compound & space group & functional & result \\
\hline
LaCuSe2 & P21/c & r²SCAN+rVV10 & u$_{rms}$(La) along a at 298 K 0.100 Å; RMS atomic displacement (La, b axis, 298 K) 0.138 Å; La c-axis RMS displacement at 298 K 0.085 Å; u$_{rms}$(Cu) along a at 298 K 0.119 Å; RMS atomic displacement (Cu, b axis, 298 K) 0.174 Å; Cu c-axis RMS displacement at 298 K 0.117 Å \\
orthorhombic K$_2$Zn$_2$Be$_2$Si$_3$O$_{11}$ & No. 74 & DFT-r2SCAN & u$_{rms}$(O) along a at 298 K 0.093 Å; RMS atomic displacement (O, b axis, 298 K) 0.099 Å; O c-axis RMS displacement at 298 K 0.102 Å \\
orthorhombic CaPdPt$_2$O$_6$ & No. 65 & DFT-r2SCAN & u$_{rms}$(Ca) along a at 298 K 0.095 Å; RMS atomic displacement (Ca, b axis, 298 K) 0.074 Å; Ca c-axis RMS displacement at 298 K 0.068 Å; u$_{rms}$(Pd) along a at 298 K 0.055 Å; RMS atomic displacement (Pd, b axis, 298 K) 0.054 Å; Pd c-axis RMS displacement at 298 K 0.064 Å \\
monoclinic Sr$_2$LaPtO$_6$ & No. 14 & DFT-r2SCAN & u$_{rms}$(Pt) along a at 298 K 0.059 Å; RMS atomic displacement (Pt, b axis, 298 K) 0.058 Å; Pt c-axis RMS displacement at 298 K 0.059 Å; u$_{rms}$(O) along a at 298 K 0.100 Å; RMS atomic displacement (O, b axis, 298 K) 0.099 Å; O c-axis RMS displacement at 298 K 0.103 Å \\
orthorhombic Zn$_3$CoO$_4$ & No. 31 & r²SCAN+U & u$_{rms}$(O) along a at 298 K 0.084 Å; RMS atomic displacement (O, b axis, 298 K) 0.085 Å; O c-axis RMS displacement at 298 K 0.088 Å \\
orthorhombic Mg$_4$Te$_3$S & No. 31 & r²SCAN+rVV10 & u$_{rms}$(Mg) along a at 298 K 0.133 Å; RMS atomic displacement (Mg, b axis, 298 K) 0.134 Å; Mg c-axis RMS displacement at 298 K 0.138 Å; u$_{rms}$(Te) along a at 298 K 0.125 Å; RMS atomic displacement (Te, b axis, 298 K) 0.125 Å; Te c-axis RMS displacement at 298 K 0.127 Å \\
tetragonal K$_5$La$_4$Si$_4$O$_{16}$F & No. 82 & DFT-r2SCAN & K c-axis RMS displacement at 298 K 0.106 Å; root mean square atomic displacement (K, ⊥ c, 298 K) 0.102 Å; La c-axis RMS displacement at 298 K 0.082 Å; root mean square atomic displacement (La, ⊥ c, 298 K) 0.072 Å; Si c-axis RMS displacement at 298 K 0.067 Å; root mean square atomic displacement (Si, ⊥ c, 298 K) 0.073 Å \\
trigonal Mn$_2$TiO$_6$ & No. 162 & r²SCAN+U & Mn c-axis RMS displacement at 298 K 0.053 Å; root mean square atomic displacement (Mn, ⊥ c, 298 K) 0.048 Å; Ti c-axis RMS displacement at 298 K 0.057 Å; root mean square atomic displacement (Ti, ⊥ c, 298 K) 0.062 Å; O c-axis RMS displacement at 298 K 0.064 Å; root mean square atomic displacement (O, ⊥ c, 298 K) 0.062 Å \\